{"formula": "X2-Sc2SiO5", "sg": "C2/c", "xc": "DFT (r2SCAN)", "remark": "without LO-TO splitting", "highest Γ-point phonon frequency [cm-1]": 1015}